gas-phase reaction Y(allyl)3 → Y(allyl)2 + allyl by a collision-limit estimate on ωB97M-V//PBE0-D3(BJ) (remark: not checked against measurements) → maximum possible log10 k∞ at 200 °C, k∞ in s⁻¹ -14.8, maximum possible log10 k∞ at 300 °C, k∞ in s⁻¹ -8.7, maximum possible log10 k∞ at 400 °C, k∞ in s⁻¹ -4.5